## wurtzite ZnO with Ga on 4.17% of the cation sites and compensating vacancies on 2.08% of the cation sites, stress-free, one quasi-random Zn45Ga2O48 cell, lowest unconstrained path found for polarization reversal in 48 formula units
LDA results
remark: not checked against measurements
switching barrier: 53.8 meV per formula unit